## free-standing (211) slab of antipolar orthorhombic (Pbca) Hf0.5Zr0.5O2 with 2 cation layers, clean slab, Hf and Zr on alternating planes, indexed to a 10.0 × 5.2 × 5.1 Å bulk cell
r²SCAN+rVV10 results
remark: this method missed its lab check; it may have no barrier to the lower form; only metastable
cation layer 1–2 spacing change vs. bulk (layer 1 on the higher-E_vac side): 0.5 %

## unsupported 8-cation-layer ZrO2 (101) slab cleaved from the monoclinic P21/c phase, no adsorbates
r²SCAN+rVV10 results
remark: this method missed its lab check
Δd_1,2/d_bulk (cation layers counted from the surface, average of both surfaces): -26.3 %
Δd_2,3/d_bulk (cation layers counted from the surface, average of both surfaces): 17.4 %
Δd_3,4/d_bulk (cation layers counted from the surface, average of both surfaces): -3.9 %
Δd_4,5/d_bulk (cation layers counted from the surface, average of both surfaces): 3.6 %